We ran GGA-PBEsol on tetragonal ZnRh$_{2}$Np$_{2}$ (P4/mbm, #127) and found that its ρ is 13.25 g/cm³, its average distance from each atom to its closest neighbor is 2.680 Å, its a-axis length is 7.058 Å, its unit cell dimension c is 3.751 Å and its mean Zn-site bond distance (CN = 4) is 2.676 Å.

We ran r²SCAN on tetragonal AgCuBa$_{4}$Sb$_{2}$O$_{8}$ (I4/mmm, #139) and found that its ρ is 6.084 g/cm³, its average distance from each atom to its closest neighbor is 2.170 Å, its a-axis length is 5.566 Å, its unit cell dimension c is 19.24 Å and its mean Sb-site bond distance (CN = 2) is 2.054 Å.

We ran r2SCAN+rVV10 on cubic SiSe (Fm$\bar{3}$m, #225) and found that its ρ is 4.452 g/cm³, its average distance from each atom to its closest neighbor is 2.713 Å, its a-axis length is 5.426 Å and its shortest Si–X distance (X any atom) is 2.713 Å.

We ran HSE on rhombohedral Zn$_{2}$Hg$_{2}$S$_{3}$Se (R3m, #160) and found that its ρ is 6.183 g/cm³, its average distance from each atom to its closest neighbor is 2.453 Å, its a-axis length is 4.055 Å, its unit cell dimension c is 40.01 Å and its mean Hg-site bond distance (CN = 4) is 2.540 Å.

We ran GGA-PBEsol on tetragonal Al$_{2}$CuRh$_{4}$Cr (P4/mmm, #123) and found that its ρ is 9.279 g/cm³, its average distance from each atom to its closest neighbor is 2.562 Å, its a-axis length is 4.171 Å, its unit cell dimension c is 5.977 Å and its mean Cu-site bond distance (CN = 8) is 2.572 Å.

We ran GGA-PBEsol on L12 Pt$_{3}$V ((001) biaxial strain, ε = +1%) and found that its ρ is 18.08 g/cm³, its average distance from each atom to its closest neighbor is 2.735 Å, its minimum first-shell distance around V is 2.735 Å, its largest V–ligand distance in the first coordination shell is 2.763 Å and its lattice strain perpendicular to the (001) planes is -1.053 %.

We ran HSE06+D3 on rhombohedral CBrN (R3m, #160) and found that its ρ is 2.452 g/cm³, its average distance from each atom to its closest neighbor is 1.364 Å, its a-axis length is 6.594 Å, its unit cell dimension c is 5.714 Å and its average first-shell bond length around the Br site is 1.779 Å. Experimentally, CBrN (Pmmn) has a density of 2.005 g/cm³.

When TaCrW2C3 (R3m) is calculated with r²SCAN, the ρ is 13.79 g/cm³, the average distance from each atom to its closest neighbor is 2.090 Å, the a-axis length is 3.042 Å, the unit cell dimension c is 28.71 Å and the mean Cr-site bond distance (CN = 3) is 1.929 Å.

When orthorhombic Al$_{6}$Co$_{5}$Pt (Cmmm, #65) is calculated with GGA-PBEsol, the ρ is 7.639 g/cm³, the average distance from each atom to its closest neighbor is 2.441 Å, the a-axis length is 4.051 Å, the lattice parameter b is 12.15 Å, the unit cell dimension c is 5.755 Å and the mean Pt-site bond distance (CN = 8) is 2.545 Å.

We ran r²SCAN on orthorhombic RhTa (Pnma, #62) and found that its ρ is 14.93 g/cm³, its average distance from each atom to its closest neighbor is 2.616 Å, its a-axis length is 10.64 Å, its lattice parameter b is 4.375 Å, its unit cell dimension c is 5.426 Å and its shortest Rh–X distance (X any atom) is 2.591 Å.

When orthorhombic Co$_{2}$PtGeSi$_{2}$ (Amm2, #38) is calculated with GGA-PBEsol, the ρ is 8.974 g/cm³, the average distance from each atom to its closest neighbor is 2.344 Å, the a-axis length is 2.610 Å, the lattice parameter b is 3.565 Å, the unit cell dimension c is 17.57 Å and the mean Pt-site bond distance (CN = 14) is 2.945 Å.

When monoclinic Ag$_{2}$AsF$_{8}$ (C2/m, #12) is calculated with rev-vdW-DF2, the ρ is 4.590 g/cm³, the average distance from each atom to its closest neighbor is 1.930 Å, the a-axis length is 9.662 Å, the lattice parameter b is 7.520 Å, the unit cell dimension c is 4.409 Å and the lattice parameter β (conventional cell) is 91.24 deg.

When tetragonal Se (P4$_{2}$/mnm, #136) is calculated with r2SCAN+D3(BJ) (remark: doubtful: the k-mesh, or the interpolation on it, may be too coarse), the ρ is 4.910 g/cm³, the average distance from each atom to its closest neighbor is 2.186 Å, the a-axis length is 5.596 Å, the unit cell dimension c is 3.412 Å and the average first-shell bond length around the Se site is 2.186 Å. In the lab, Se (hexagonal-rhombohedral, gray, P3121) shows a density of 4.8 g/cm³.

When VAg5Zn4 (P4/mmm) is calculated with r²SCAN, the ρ is 9.018 g/cm³, the average distance from each atom to its closest neighbor is 2.773 Å, the a-axis length is 2.860 Å, the unit cell dimension c is 19.18 Å and the mean V-site bond distance (CN = 12) is 2.855 Å.

We ran r2SCAN+D3(BJ) on SiH2Br2 (C2/c) and found that its ρ is 2.832 g/cm³, its average distance from each atom to its closest neighbor is 1.769 Å, its a-axis length is 13.36 Å, its lattice parameter b is 4.537 Å, its unit cell dimension c is 15.69 Å and its lattice parameter β (conventional cell) is 110.5 deg.

We ran GGA-PBEsol on cubic GaMo$_{4}$Te$_{4}$Se$_{4}$ (F$\bar{4}$3m, #216) ((001) biaxial strain, ε = +1.5%) and found that its ρ is 7.070 g/cm³, its average distance from each atom to its closest neighbor is 2.501 Å, its minimum first-shell distance around Te is 2.551 Å, its largest Te–ligand distance in the first coordination shell is 2.551 Å and its lattice strain perpendicular to the (001) planes is -1.721 %.

When tetragonal SnGa$_{2}$La$_{5}$ (I4/mcm, #140) is calculated with r²SCAN, the ρ is 6.350 g/cm³, the average distance from each atom to its closest neighbor is 3.208 Å, the a-axis length is 8.564 Å, the unit cell dimension c is 13.59 Å and the mean Ga-site bond distance (CN = 9) is 3.234 Å.

We ran r²SCAN on monoclinic Al$_{5}$Pt$_{2}$Ti (P2/m, #10) and found that its ρ is 7.889 g/cm³, its average distance from each atom to its closest neighbor is 2.742 Å, its a-axis length is 4.740 Å, its lattice parameter b is 5.667 Å, its unit cell dimension c is 4.762 Å and its lattice parameter β (conventional cell) is 109.5 deg.

We ran r²SCAN on tetragonal SnPb$_{3}$S$_{4}$ (P4/mmm, #123) (chemically ordered, Pm$\bar{3}$m) and found that its ρ is 6.882 g/cm³ and its average distance from each atom to its closest neighbor is 2.966 Å.

When CuMoF6 (R-3) is calculated with GGA-PBEsol, the ρ is 4.349 g/cm³, the average distance from each atom to its closest neighbor is 1.936 Å, the a-axis length is 5.074 Å, the unit cell dimension c is 14.05 Å and the mean Cu-site bond distance (CN = 6) is 2.086 Å.

When C3InLuN6 (R3, no. 146) is calculated with HSE, the ρ is 4.178 g/cm³, the average distance from each atom to its closest neighbor is 1.409 Å, the a-axis length is 6.209 Å, the unit cell dimension c is 14.64 Å and the mean In-site bond distance (CN = 6) is 2.263 Å.

We ran r²SCAN on orthorhombic SnAl$_{5}$Ru$_{6}$ (Cmmm, #65) and found that its ρ is 8.613 g/cm³, its average distance from each atom to its closest neighbor is 2.584 Å, its a-axis length is 4.275 Å, its lattice parameter b is 12.82 Å, its unit cell dimension c is 6.049 Å and its mean Sn-site bond distance (CN = 8) is 2.651 Å.

When orthorhombic CoTaS$_{5}$ (Cmcm, #63) is calculated with r2SCAN+rVV10, the ρ is 5.278 g/cm³, the average distance from each atom to its closest neighbor is 2.296 Å, the a-axis length is 3.249 Å, the lattice parameter b is 11.72 Å, the unit cell dimension c is 13.22 Å and the average first-shell bond length around the S site is 2.292 Å.

When hexagonal Xe (P6$_{3}$/mmc, #194) (4 GPa) is calculated with HSE06+D3, the ρ is 5.074 g/cm³, the average distance from each atom to its closest neighbor is 3.931 Å and the shortest Xe–X distance (X any atom) is 3.931 Å. When Xe (solid, Fm-3m) at ambient pressure is measured, the density is 3560 kg/m³ (solid).